First-principles data

* epsilon-Cu3Sn [Pmmn], -1.5% biaxial strain in the (001) plane: PET-OMAD-S (machine-learned potential) strain-induced change in total energy 3.103 meV/atom, mean in-plane stress σ∥ (positive = tensile) -2.427 GPa
* calcium difluoride [No. 225], -2% biaxial strain in the (001) plane: r2SCAN (remark: doubtful: it includes the strain energy of another functional's geometry) strain-induced change in total energy 7.545 meV/atom
* tungsten molybdenum nitride (W₄MoN₅) [No. 187], -1% biaxial strain in the (0001) plane: SevenNet-0 (machine-learned potential) strain-induced change in total energy 5.134 meV/atom, mean in-plane stress σ∥ (positive = tensile) -8.156 GPa
* lanthanum tantalum niobium oxide (La₂TaNbO₈) [No. 5], -2.25% biaxial strain in the (100) plane, other dimensions held: PBEsol strain-induced change in total energy 14.66 meV/atom, mean in-plane stress σ∥ (positive = tensile) -7.830 GPa
* AuC₂N₂Rb [No. 148], +1.6% biaxial strain in the (0001) plane, other dimensions held: PBE strain-induced change in total energy 0.388 meV/atom, mean in-plane stress σ∥ (positive = tensile) 0.251 GPa
* AgAl [Pm], +3% biaxial strain in the (001) plane, other dimensions held: PET-OMAD-S (machine-learned potential) strain-induced change in total energy 18.29 meV/atom, mean in-plane stress σ∥ (positive = tensile) 5.623 GPa
* Hf2S2SeTe, sheet, -1.2% biaxial strain in its plane: PBEsol strain-induced change in total energy 3.208 meV/atom, mean in-plane stress (σxx + σyy)/2 (negative in compression) -0.963 N/m
* lead tin telluride (PbSnTe₂) [No. 123], +1.6% uniaxial strain along [001]: r2SCAN strain-induced change in total energy 2.866 meV/atom, uniaxial stress (tension positive) 1.699 GPa